We ran r2SCAN+rVV10 on Pb substituting for Ir in Ti3IrO (Cmcm) (1 in 6) (remark: doubtful: it includes the strain energy of another functional's geometry) and found that its ΔE_sub is 2.88 eV. When a substitutional phosphorus impurity at the arsenic site in Ba₂Pt₆GeAs (No. 166) (site fraction 1/4) is calculated with PET-OMAD-S (machine-learned potential), the ΔE_sub is -1.01 eV. We ran vdW-DF2 on As substituting for Se in Hg2Zn2SeTe3 (R3m) (1 in 4) and found that its ΔE_sub is 1.14 eV. When a substitutional lead impurity at the tin site in Mg₃SnSe₄ (No. 121) (site fraction 1/5) is calculated with DFT (r2SCAN), the ΔE_sub is -0.68 eV. When P substituting for S (site 1 of 2) in Ag2HgSnS3Se (Cm) (1 in 12) is calculated with SevenNet-0 (machine-learned potential), the ΔE_sub is 0.89 eV. When a substitutional chlorine impurity at the oxygen site (site 1 of 3) in CaHfGeO₅ (No. 15) (site fraction 1/20) is calculated with hybrid DFT (HSE06), the ΔE_sub is 4.71 eV. When a substitutional gallium impurity at the silicon site in Co₃Si (No. 140) (site fraction 1/8) is calculated with PET-OMat-S (machine-learned potential), the ΔE_sub is 1.24 eV. When a substitutional vanadium impurity at the tin site in Sn₂GeS₂Se₄ (No. 12) (site fraction 1/6) is calculated with vdW-DF2 (remark: doubtful: it includes the strain energy of another functional's geometry), the ΔE_sub is -1.33 eV. We ran BEEF-vdW on a substitutional manganese impurity at the ruthenium site in B2 ruthenium monosilicide (site fraction 1/16) (remark: doubtful: it includes the strain energy of another functional's geometry) and found that its ΔE_sub is 0.46 eV. We ran DFT (r2SCAN) on Ge substituting for Al (11-fold site) in CrPt2Al4 (C2/m) (1 in 24) (remark: doubtful: it includes the strain energy of another functional's geometry) and found that its ΔE_sub is 1.44 eV. When a substitutional magnesium impurity at the aluminum site in aluminium orthovanadate (No. 13) (site fraction 1/4) is calculated with DFT-PBEsol, the ΔE_sub is 2.77 eV. We ran DFT (r2SCAN) on a substitutional bismuth impurity at the platinum site (site 1 of 2) in D024 TiPt₃ (No. 194) (site fraction 1/24) and found that its ΔE_sub is 3.13 eV. We ran r2SCAN+rVV10 on a substitutional cadmium impurity at the gallium site in Y₄PdAg₂Ga (No. 166) (site fraction 1/4) and found that its ΔE_sub is 0.64 eV. We ran hybrid DFT (HSE06) on a substitutional lithium impurity at the gold site in Mg₂AuGa₂ (No. 12) (site fraction 1/6) (remark: doubtful: it includes the strain energy of another functional's geometry) and found that its ΔE_sub is 0.84 eV. When a substitutional zinc impurity at the vanadium site in zircon-type yttrium vanadate (site fraction 1/8) is calculated with DFT (LDA) (remark: doubtful: it includes the strain energy of another functional's geometry), the ΔE_sub is 10.80 eV. When a substitutional antimony impurity at the copper site in 2H-YCuO₂ (site fraction 1/8) is calculated with DFT (LDA) (remark: doubtful: it includes the strain energy of another functional's geometry), the ΔE_sub is 1.46 eV. When Cu substituting for Ti in corundum-type Ti2O3 (R-3c) (1 in 16) is calculated with DFT (r2SCAN), the ΔE_sub is 3.67 eV. We ran SevenNet-0 (machine-learned potential) on a substitutional nitrogen impurity at the oxygen site in Sc₃GaO (No. 221) (site fraction 1/7) and found that its ΔE_sub is 1.83 eV. We ran DFT (r2SCAN) on a substitutional aluminum impurity at the silicon site in dihafnium silicide (No. 140) (site fraction 1/8) and found that its ΔE_sub is 1.35 eV. We ran rev-vdW-DF2 on a substitutional silver impurity at the indium site (11-fold site) in CaPtIn₅ (No. 123) (site fraction 1/20) (remark: doubtful: it includes the strain energy of another functional's geometry) and found that its ΔE_sub is 0.21 eV. We ran DFT (r2SCAN) on a substitutional molybdenum impurity at the vanadium site in rutile vanadium(IV) oxide (No. 136) (site fraction 1/8) and found that its ΔE_sub is 1.36 eV. When a substitutional copper impurity at the palladium site (site 1 of 2) in palladium(II) hexafluoropalladate(IV) (No. 150) (site fraction 1/9) is calculated with PET-OMat-S (machine-learned potential), the ΔE_sub is -0.92 eV. We ran MACE-MPA-0 (machine-learned potential) on a substitutional molybdenum impurity at the vanadium site in Ti₂VCN₂ (No. 139) (site fraction 1/5) and found that its ΔE_sub is 1.20 eV. When I substituting for Se (next to 3 Hf) in Hf3TiSe6Te2 (P2/m) (1 in 24) is calculated with SevenNet-0 (machine-learned potential) (remark: doubtful: it includes the strain energy of another functional's geometry), the ΔE_sub is 0.42 eV.